{"formula": "zinc-blende gallium monoarsenide", "case": "S–Si defect pair (S(As)–Si(Ga)), charge 0", "xc": "DFT-r2SCAN", "remark": "such values missed their lab check, which had only other elements; one k-point can split like atoms by about 0.3 eV", "initial-state Ga 2p BE shift vs. the perfect crystal (avg. of 3 atoms, 2.9 Å from defect center) [eV]": 0.21, "initial-state Ga 2p BE shift vs. the perfect crystal (avg. of 5 atoms, 4.3 Å from defect center) [eV]": 0.07, "initial-state Ga 2p BE shift vs. the perfect crystal (avg. of 3 atoms, 5.5 Å from defect center) [eV]": -0.14}